When W5MoAlNi [Pmm2, orthorhombic] is calculated with revTPSS (remark: doubtful: it includes the strain energy of another functional's geometry), the energy relative to the composition-weighted average of W5MoAl2 and W5MoNi2 in their P-4m2 forms is 3.775 meV atom⁻¹.